Simulation summary

## Co8NbMg3 (P3m1), Co_{Mg}⁰ defect (next to 12 Co, 3 Mg and 1 Nb), 36-atom host supercell
PBEsol results
electronic density of states near the Fermi level (within about 0.4 eV): 1.215 states/eV per atom
spin polarisation near the Fermi level: -42.89 %
net spin magnetization integrated over the cell: 26.83 μB
largest local spin magnetic moment μ_spin: 1.703 μB

## Y8C3Se4O (R-3m), Se_{i}⁰ defect, 32-atom host supercell
HSE06 results
electronic density of states near the Fermi level (within about 0.4 eV): 0.140 states/eV per atom

## ZnSrF5 (C2/c), La_{Sr} defect, 1 of 4 replaced
HSE06 results
remark: doubtful: the average over energy may be far from the value at the Fermi level itself, and can even change the other way
electronic density of states near the Fermi level (within about 0.4 eV): 0.350 states/eV per atom

## Pt2Cu3Al2 (R3m), neutral Cu vacancy (next to 6 Al and 6 Cu), 28-atom cell
PBEsol results
electronic density of states near the Fermi level (within about 0.4 eV): 0.440 states/eV per atom

## SnVS4 (P21/c), v_{V}⁰ defect, 24-atom host supercell
BLYP results
electronic density of states near the Fermi level (within about 0.4 eV): 0.498 states/eV per atom
spin polarisation near the Fermi level: 11.18 %
net spin magnetization integrated over the cell: 2.317 μB
largest local spin magnetic moment μ_spin: 1.388 μB

## Pd2SrGe2 (I4/mmm), Ta_{Sr} defect, 1 of 5 replaced
r²SCAN results
electronic density of states near the Fermi level (within about 0.4 eV): 0.504 states/eV per atom

## Mg5Sr2Si3 (Cmm2), K_{Sr} defect (12-fold site), 1 of 6 replaced
PBEsol results
electronic density of states near the Fermi level (within about 0.4 eV): 0.300 states/eV per atom

## Al2Pd2Ti3 (R-3m), Pd_{Ti}⁰ defect (next to 6 Al, 4 Pd and 4 Ti), 28-atom host supercell
PBEsol results
electronic density of states near the Fermi level (within about 0.4 eV): 0.885 states/eV per atom
spin polarisation near the Fermi level: 4.53 %
net spin magnetization integrated over the cell: 4.201 μB
largest local spin magnetic moment μ_spin: 0.854 μB

## Bi3AuCa4 (P4/mmm), Ag_{Au} defect, 1 of 4 replaced
r2SCAN+SOC results
remark: doubtful
electronic density of states near the Fermi level (within about 0.4 eV): 0.316 states/eV per atom

## Ru2O5 (C2/c), C_{O} defect (site 3 of 3), 1 of 20 replaced
HSE06 results
electronic density of states near the Fermi level (within about 0.4 eV): 0.290 states/eV per atom

## MgPt6Al (P4/mmm)
HSE06 results
electronic density of states near the Fermi level (within about 0.4 eV): 0.538 states/eV per atom

## PdBa6N (C2/m), H_{i}⁰ defect, 32-atom host supercell
r²SCAN results
electronic density of states near the Fermi level (within about 0.4 eV): 0.906 states/eV per atom